Within rev-vdW-DF2, SiCl4 adsorbed on Si-terminated CoSi2(111) precovered with 3.6 CO per nm² (1.12 nm² cell) is found to have a length of the longest Cl-Si bond within the adsorbed species of 2.04 Å.

the gas-phase ion-pair formation e⁻ + MoO2(NH2)(iPr-amd) → MoO2(iPr-amd)⁺ + NH2⁻ + e⁻ (iPr-amd: N,N'-diisopropylacetamidinato) was studied in r2SCAN-D4//ωB97X-D3(BJ) (remark: not checked against measurements), where its 0 K thermochemical threshold energy equals 9.16 eV.

An O atom (bonded to 1 In and 2 Ga at 1.86 to 2.09 Å) in amorphous In-Ga-Zn oxide (In:Ga:Zn = 3:2:1) (defect-free, quenched sample 5) was studied in LAK on r2SCAN geometries (remark: such values missed their lab check; a learned potential made the glass), where its electric quadrupole coupling constant C_Q of the O-17 nucleus equals 4.52 MHz.

An ordered monolayer of the thiol C12H26S (R-SH → RS* + ½ H2, R = dodecyl) on (0001) face of bare rhenium (molecular coverage 3.81 nm⁻², 1 per periodic cell) was studied in rev-vdW-DF2 (remark: this kind of calculation missed its lab check), where its monolayer thickness d between the uppermost atoms of the uncoated substrate and of the molecules, neglecting H equals 12.2 Å.

Rhodium diffusing interstitially in RuSi (space group Pm-3m, #221) was studied in PBEsol on r2SCAN geometries (remark: not checked against measurements), where its 3D migration barrier equals 0.58 eV and its transition-state solution energy of Rh, highest saddle, vs. elemental bulk Rh equals 7.51 eV.

Within HSE06 ΔSCF, a Zr atom (bonded to 7 O at 2.01 to 2.60 Å; 3.0 Å from the defect's centre; 0.8 Å into the amorphous ZrO2 from the interface) at an O vacancy (charge 0; 2.8 Å into the amorphous ZrO2 from the interface) in a stack of amorphous ZrO2/amorphous SiO2 heterostructure (remark: atoms' shifts narrowly missed their lab check; one small model of the interface; includes a wider rearrangement of the stack; atoms move off their sites) is found to have a change in the same atom's Zr 3d binding energy on introducing the defect of -2.11 eV.

the reaction Al(N(CH3)2)3* → Al(N(CH3)2)2* + N(CH3)2* on Al/Sc-terminated Al3Sc(111) precovered with 2.5 (Cp) per nm² (slab cell with a surface area of 2.03 nm²) was studied in harmonic transition-state theory on RPBE//rev-vdW-DF2 (remark: the surface itself rearranges; may be too fast, as any rise to the separated fragments isn't counted; the reactant is unbound in this method, so this means little), where its lg(k_fwd/s⁻¹) at 200 °C equals 7.0, its lg(k_fwd/s⁻¹) at 300 °C equals 8.1 and its lg(k_fwd/s⁻¹) at 400 °C equals 8.9.

Within r2SCAN with semicore states, a Zn atom (bonded to 5 O at 2.04 to 2.18 Å) in amorphous In-Zn-O with In:Zn = 1:1 (quenched sample no. 5, free of defects) (remark: such values missed their lab check; a learned potential made the glass) is found to have a ⁶⁷Zn quadrupole coupling C_Q (eQV_zz/h) of -11.1 MHz.

Within hybrid DFT (HSE06), Al on Si's site next to a vacancy of O in alpha-quartz SiO2 (space group P3221) (net spin 0 μB at charge +1 and 1 μB at charge 0, in a metastable form at charge 0) (remark: one charge is never the lowest (negative U); such values missed their lab check) is found to have a relaxation energy in charge state +1, from the equilibrium geometry of charge state 0 of 1.79 eV.

Within DD-PBE0 on HSE06 geometries, a Pb_Hf center in baddeleyite-type HfO2 (charge +1, spin 1/2, about C1 symmetry, nucleus: Pb with 7 O at 2.10 to 2.35 Å, part of the defect, 2.35 Å from the atom with the most spin) (remark: the isotropic part lacks core polarization) is found to have a ²⁰⁷Pb isotropic hyperfine constant A_iso of -66.6 MHz and an anisotropic ²⁰⁷Pb hyperfine constant b (A∥ = a + 2b) of -5.24 MHz.

Within DFT (r2SCAN), an O atom (bonded to 1 In, 1 Ga and 1 Zn; 3.71 Å from the defect) at an O vacancy (charge 0; the missing O was bonded to 1 Ga and 2 Zn; nearest metals Ga at 1.4 Å, Zn at 1.5 Å, Zn at 2.1 Å, Zn at 3.1 Å and In at 3.5 Å) in a-InGaZnO (In:Ga:Zn = 2:1:3) (remark: not checked against measurements; a learned potential made the glass; with the core hole its sign may differ) is found to have an initial-state O 1s binding energy relative to the average for oxygen in the defect-free film of 0.09 eV and a defect-induced initial-state shift in the O 1s binding energy of the same atom of 0.08 eV.

an isolated slab with 6 metal-atom layers built from bulk P42/nmc ZrO2 in the (101) orientation (indexed on a 3.6 × 3.6 × 5.2 Å cell, with 2 H2O taken up on each face, doped with 1 La for Zr and 1 interstitial H per 45 Å² cell, dopants in the middle layers) was studied in one-shot HSE06 on r2SCAN+rVV10 orbitals and geometries (remark: not checked against measurements), where its solution energy E_sol referenced to h-La2O3, H2O and m-ZrO2 equals 0.106 eV per La.

an O vacancy with added NH near the interface of SiO2 on the polar faces of 4H-SiC (0.7 Å into the amorphous SiO2 from interface 2, the C face, (000-1), of 4H-SiC against SiO2) was studied in TASK (remark: one site in one model; a metastable level in HSE06; its rebonding leaves an atom further out short of a bond; the same calculation in HSE06 missed its lab check), where its trap energy ET − EV for the -1/-2 transition, with EV of 4H-SiC equals 2.65 eV.

Within HSE06 at r2SCAN's lattice, the O_i–O_i complex in zinc-blende Si0.5Ge0.5 (space group F-43m, #216) (an ordered alloy, charge 0, Cs symmetry, local vibrational mode: the highest of 7, mainly a stretch of Si-O) is found to have a harmonic vibrational frequency (64-site supercell, single k-point) of 987 cm⁻¹.

Within DFT (r2SCAN), a Zn atom (bonded to 4 O; 3.82 Å from the defect) at an O vacancy (charge +2; the missing O was bonded to 1 In and 2 Ga; nearest metals Ga at 1.8 Å, In at 2.4 Å, Ga at 2.7 Å, Ga at 3.2 Å and In at 3.6 Å) in a-InGaZnO (In:Ga:Zn = 1:1:2) (remark: not checked against measurements; a learned potential made the glass; without the cell's charged background, about 0.2 eV higher per unit of positive charge; with the core hole its sign may differ) is found to have an initial-state Zn 1s binding energy relative to the average for zinc in the defect-free film of -0.36 eV and a defect-induced initial-state shift in the Zn 1s binding energy of the same atom of -0.07 eV.

near-interface Ga vacancy in a pseudomorphic Al0.5Ga0.5N/GaN(0001) heterostructure (1.0 Å into the Al0.5Ga0.5N from interface 2, the N face, (000-1), of GaN against Al0.5Ga0.5N, at a site bonded to 4 N, Fermi level at the VBM of GaN, against α-Ga) was studied in DFT (r2SCAN) (remark: one site in one model; not checked against measurements), where its formation energy (q = 0) equals 7.46 eV, its formation energy (q = -1) equals 8.28 eV, its formation energy (q = -2) equals 9.55 eV and its formation energy (q = -3) equals 11.15 eV.

The Al-Cl pair (Al on Ru's site and Cl off-centre on a vacant Ru site) in Ru (space group P63/mmc, #194) (separated by 3.57 Å, their lattice sites by 3.79 Å, 2 host atoms adjacent to both, 3 Ru around Cl, 96-site supercell) was studied in DFT (r2SCAN) (remark: this method missed its lab check on indium's pairs in Cu and Ag; may include binding to the vacancy beside Cl; the interaction reaches far, so further shells and periodic images may matter), where its binding energy (positive for attraction) equals -0.058 eV.

The P_Si–Ge_Si complex in beta-Si3N4 (space group P63/m, #176) (M_tot = 0 μ_B at q = +1, M_tot = 1 μ_B at q = 0) was studied in hybrid DFT (HSE06) (remark: one charge is never the lowest (negative U); such values missed their lab check), where its emission bandwidth at 0 K for hole capture by a center of charge 0 equals 0.68 eV.

the gas-phase oxidative-addition pathway from Pt(CH2CHCH2)2 + CH3OH to PtH(CH2CHCH2)2(CH3O) was studied in ωB97M-V//ωB97X-D3(BJ) (remark: this method missed its lab check on transition metals' reaction enthalpies; a species has a lower, rearranged form), where its heat of reaction ΔH at 298 K equals 116.8 kJ/mol, its reaction free energy ΔG at 100 °C and 1 bar equals 178.0 kJ/mol, its reaction free energy ΔG at 200 °C and 1 bar equals 194.7 kJ/mol, its reaction free energy ΔG at 300 °C and 1 bar equals 211.2 kJ/mol and its reaction free energy ΔG at 400 °C and 1 bar equals 227.7 kJ/mol.

P on Ga's site in zinc-blende GaP (space group F-43m) (charge +1, Td symmetry, local vibrational mode: the highest of 2, mostly of atoms other than the defect's P, in a phonon gap) was studied in HSE06 at r2SCAN's lattice (remark: its lab check passed, but had no case like this; the cell may be too small), where its harmonic vibrational frequency (64-site supercell, single k-point) equals 288 cm⁻¹.

a near-interface O vacancy in a-SiO2/β-Ga2O3(010) (β-Ga2O3 side of interface 1, 3.7 Å deep, site bound to 3 Ga atoms) was studied in hybrid DFT (HSE06) (remark: one site in one model), where its net spin polarization N↑ − N↓ in charge state 0 equals 0.00 μB and its shortest distance between Ga atoms on opposite sides of the vacancy, charge state 0 equals 2.58 Å.

The Y_Hf–Ti_Hf complex in ordered Hf0.5Zr0.5O2 (space group Pc, #7) (polar orthorhombic phase, Hf and Zr in alternate (001) planes, charge 0, spin 1/2, about C1 symmetry, nucleus: Zr with 7 O at 2.03 to 2.25 Å, 3.18 Å from the atom with the most spin) was studied in PBEsol on HSE06 geometries (remark: hardly checked against measurements for such a metal; a lower, rearranged state exists; the isotropic part is numerically unsure by about 3 MHz; the isotropic part lacks core polarization), where its isotropic hyperfine parameter a for zirconium-91 equals 2.72 MHz.

Within r2SCAN on r2SCAN+rVV10 geometries, reacted NO (inserted into a surface Si-Si bond) on hydrogen-passivated Si(100)-2×1 surface with a single H on every dimer atom (coverage = 0.85/nm2) (remark: other products may be lower) is found to have an adsorption-induced vacuum level shift ΔE_vac (relative to the surface without adsorbate) of 0.36 eV.

the reaction CH3CH2I* → C2H5* + I* on Ir(111) precovered with 2.9 CH2CHCH2 per nm² (1.03 nm² cell) was studied in RPBE//rev-vdW-DF2 (remark: the program warned about an electronic state; the layer rearranges into a higher form than its reference, and a lower one may exist; any barrier to entering the layer is left out), where its transition-state level on the energy profile, with the gas-phase reactant as zero equals 1.46 eV.

Within hybrid DFT (HSE06), a Ge vacancy near the interface of SiO2 on relaxed Si0.25Ge0.75(001) (9.0 Å into the Si0.25Ge0.75 from interface 2, at a site bonded to 3 Ge + 1 Si) (remark: one site in one model; shallow levels aren't counted; a nearby site is lower; a lower state of another sort isn't counted) is found to have a preferred charge state in the p-type limit (Fermi level at the Si0.25Ge0.75 VBM) of 0.00 e and a q(EF = E_CBM), Si0.25Ge0.75 of -2 e.

Within r2SCAN-D4/SMD//B3LYP-D4, the aqueous oxidation of the Si-Ge bond of Si(GeH3)(SiH3)(OH)-GeH3 (a cluster model of SiGe) by HO2⁻ (3 further explicit waters, etchant at 1 mol/L, multistep oxidation) (remark: this method missed its lab check) is found to have a ΔG of the reactant complex vs. separated reactants (25 °C) of -20.1 kJ/mol, a ΔG of TS1 for Si-O bond formation at 25 °C with respect to the separate reactants of 18.2 kJ/mol, a Gibbs energy of the addition intermediate at 25 °C measured from the isolated reactants of -7.6 kJ/mol, a relative free energy ΔG of transition state 2 (H transfer accompanying Ge–O formation and rupture of Si–Ge and O–O) at 25 °C with the separated reactants taken as zero of -16.7 kJ/mol and a Gibbs free energy change from the separated reactants to the product complex at 25 °C of -442.9 kJ/mol.

Within hybrid DFT (HSE06), a Rh_Pb center in ordered PbZr0.5Ti0.5O3 (space group R3m, #160) (Wyckoff site 3a, coordination number 9 with O ligands, mean distance 2.77 Å, each chemical potential equal to the energy per atom of the pure element) (remark: a hybrid suits this metal reservoir poorly; not checked against measurements) is found to have a formation energy at the VBM for charge state 0 of 1.85 eV and a formation energy at the VBM for charge state -1 of 3.72 eV.

polar orthorhombic (Pca21) ZrO2 with Ba on 3.12% of the cation sites and W on 3.12% of the cation sites (stress-free, one quasi-random Zr30BaWO64 cell, single domain, axis 1 the long one and 3 along the polarization as counted from fluorite) was studied in r2SCAN+rVV10 (remark: not checked against measurements), where its elastic modulus C44 equals 82 GPa, its elastic modulus C55 equals 79 GPa and its elastic modulus C66 equals 113 GPa.

C on La's site in hexagonal La2O3 (space group P-3m1) (net spin 3 μB at charge +4 and 2 μB at charge +3, in a metastable form at charge +3) was studied in HISS (remark: it has rearranged away from the named sites; the same atoms are lower as another defect; the spin is unsure; such values missed their lab check), where its emission linewidth at 0 K for electron capture by the +4 charge state equals 0.48 eV.

Within HSE06 on r2SCAN geometries, Ge on Si's site at the Si core of the basal 30° Shockley partial in SiC (space group P63mc) (4H polytype, Burgers vector 1/3⟨1-100⟩, line along ⟨11-20⟩, glide plane (0001), core structure: glide set, with its core atoms paired along the line, one defect per 12.3 Å of line) (remark: not checked against measurements) is found to have a stable q (core site, EF − EV = Eg/2) of 0.00 e and a most stable charge state in the bulk with the Fermi level at mid-gap of 0.00 e.

the reaction Al(C2H5)2(Cp)* → Al(C2H5)(Cp)* + C2H5* on Al-terminated NiAl(100) was studied in optB88-vdW//rev-vdW-DF2 (remark: this method puts whole depositions too far uphill; an adsorbate's ring lies on the surface, and has nearly left its metal), where its reaction energy with each species adsorbed separately equals -0.37 eV.

Within r2SCAN with a full core hole, the O atom (of those within 4 Å) whose 1s level changes most at an O vacancy (charge +2) in amorphous In-Ga-O with In:Ga = 1:5 (remark: such values missed their lab check; a learned potential made the glass; some sites aren't minima in HSE06; most sites include a lasting rearrangement of the glass) is found to have a change in onset energy of an atom's O K-edge absorption on introducing the defect, highest of 38 sites of 0.90 eV, a variability (1 SD) of the O K-edge absorption threshold shift across 38 sites of 0.73 eV, a ΔE_onset(O K-edge), defect minus pristine at the same atom, mean of 4 sites bonded to 2 Ga of -1.40 eV, a ΔE_onset(O K-edge), defect minus pristine at the same atom, mean of 20 sites bonded to 3 Ga of 0.27 eV, an E_onset(defect) − E_onset(defect-free) for the O K edge of the same atom, averaged over the 4 sites bound to 2 In and 2 Ga of 0.24 eV and an E_onset(defect) − E_onset(defect-free) for the O K edge of the same atom, averaged over the 6 sites bound to 1 In and 2 Ga of -0.21 eV.